Simulation summary

Ta$_{2}$CSeTe [P3m1, trigonal], Si-on-C substitution, 1 in 7
functional: PET-OMAD-S (machine-learned potential)
remark: doubtful: it includes the strain energy of another functional's geometry
substitution energy: 1.67 eV

La$_{2}$AlSi [Pmc2$_{1}$, orthorhombic], As-on-Si substitution, 1 in 8
functional: MACE-MPA-0 (machine-learned potential)
substitution energy: -1.10 eV

Sc$_{2}$Rh$_{5}$B$_{2}$Si [P4/mbm, tetragonal], C-on-B substitution, 1 in 8
functional: DFT-PBEsol
substitution energy: 2.09 eV

MnPd14Cu [P4/mmm], Zn substituting for Pd (site 4 of 5), 1 in 28
functional: SevenNet-0 (machine-learned potential)
substitution energy: -1.06 eV

RbCu2Br3 [Cmcm], Se substituting for Br (4-fold site), 1 in 12
functional: DFT (r2SCAN)
substitution energy: 0.61 eV

SrPdAg$_{4}$ [F-43m, cubic], La-on-Sr substitution, 1 in 4
functional: optB88-vdW
substitution energy: -0.31 eV

ordered Mg$_{0.5}$Cd$_{0.5}$S$_{0.75}$Te$_{0.25}$ [P3m1, trigonal], Se-on-Te substitution, 1 in 4
functional: DFT (r2SCAN)
substitution energy: -0.79 eV

MnWO4 [P-1], Cr substituting for Mn, 1 in 6
functional: optB88-vdW
remark: doubtful: it includes the strain energy of another functional's geometry
substitution energy: -0.80 eV

AcAuAsH [P3m1, trigonal], Pb-on-Au substitution, 1 in 8
functional: DFT (r2SCAN)
remark: doubtful
substitution energy: 2.56 eV

Y$_{2}$Sc$_{2}$GaN$_{5}$ [R-3m, rhombohedral], Pb-on-Sc substitution, 1 in 6
functional: DFT (LDA)
remark: doubtful: it includes the strain energy of another functional's geometry
substitution energy: 6.72 eV

Ba$_{2}$Au$_{4}$Sn$_{3}$Sb [C222, orthorhombic], K-on-Ba substitution, 1 in 6
functional: DFT (r2SCAN)
remark: doubtful: it includes the strain energy of another functional's geometry
substitution energy: 1.70 eV

B2 VRu [Pm-3m], Sc substituting for V, 1 in 16
functional: r2SCAN-L
remark: doubtful: it includes the strain energy of another functional's geometry
substitution energy: -0.88 eV

Ba$_{2}$MgAl$_{3}$Ge$_{4}$ [C222, orthorhombic], Cd-on-Al substitution (5-fold site), 1 in 9
functional: SOGGA
remark: doubtful: it includes the strain energy of another functional's geometry
substitution energy: 0.08 eV

Hf$_{6}$IrSb$_{2}$ [P31m, trigonal], Bi-on-Sb substitution, 1 in 6
functional: SevenNet-0 (machine-learned potential)
substitution energy: 0.87 eV

ZrV$_{4}$Mo [F-43m, cubic], Ta-on-vanadium substitution, 1 in 16
functional: DFT-PBEsol
substitution energy: 0.32 eV

MgCrGaS$_{4}$ [Imma, orthorhombic], As-on-S substitution (next to 1 Cr, 2 Ga and 1 Mg), 1 in 16
functional: N12
remark: doubtful: it includes the strain energy of another functional's geometry
substitution energy: 2.22 eV